{"formula": "LiCuZn2", "sg": "Pmma, no. 51", "xc": "DFT (r2SCAN)", "volume [Å³/atom]": 13.1}
{"formula": "Re3BeAlSi4", "sg": "P1, no. 1", "xc": "DFT (r2SCAN)", "net moment [μB/atom]": 0.00}
{"formula": "V6IrSi", "sg": "Pm-3", "xc": "DFT (r2SCAN)", "density [g/cm³]": 8.31, "energy above competing phases [meV/atom]": 19, "cohesive energy [eV/atom]": 5.49, "states at Fermi level [per eV per atom]": 1.04}
{"formula": "Ag2Te3", "sg": "C2/c", "xc": "r2SCAN+rVV10", "calculated band gap [eV]": 0.30}